Calculated properties

We ran r2SCAN molecular dynamics on one impact of a neutral 15 eV Ar atom on clean Si(100)-p(2×2) with buckled dimers (normal incidence, aimed 0.1 Å from the topmost Si atom, impact parameters 0.10 Å to top-layer Si and 1.82 Å to Si lying 1.4 Å below the top, slab temperature 0 K) (remark: one trajectory, not a mean) and found that its Ar projectile depth at deepest penetration (from the topmost host atom, positive downward) is -0.37 Å, its r$_{min}$(projectile–Si) over the trajectory is 1.69 Å and its largest recoil energy imparted to any one silicon atom of the target is 10.10 eV. When the removal of one surface atom as H2O(g) on (101) surface of α-cristobalite SiO$_2$ at an initial F coverage of 4.9 nm⁻² and an added HF coverage of 1.2 nm⁻² (periodic surface cell, 1.63 nm² in area) is calculated with r2SCAN+rVV10 (remark: not checked against measurements; a rebuilt layer, which a real surface needn't reach; an upper bound), the removal energy at the easiest site found, with any ligands taken from the surface is 0.20 eV. We ran transition-state theory on optB88-vdW//r2SCAN+rVV10 on the reaction WCl5 → WCl4* + Cl* at a full inhibitor layer of aniline (bound by aniline → C6H6N* + ½ H2; 4.5 per nm²), less one molecule per cell, on bare TiN(100) (1.78 nm² cell, gas at 10 Pa) (remark: not checked against measurements; from a constrained structure, not a true saddle; with estimated vibrations) and found that its log10 of the back-reaction rate constant in s⁻¹ at 400 °C is 4.5 and its log10 of the reaction probability at 400 °C is 0.0. When wet-chemical Si-Si bond oxidation by aqueous peracetic acid in a Si(SiH$_3$)$_2$(OH)-SiH$_3$ cluster representing silicon (3 additional explicit water molecules, 1 M etchant, stepwise oxidation) is calculated with r2SCAN-D4/SMD//B3LYP-D4 (remark: this method missed its lab check), the largest free energy barrier at 25 °C measured from the reactants or any preceding minimum is 77.8 kJ/mol and the lg(k/s⁻¹) per bond from Eyring theory at 25 °C and c(etchant) = 1 mol/L is -0.8.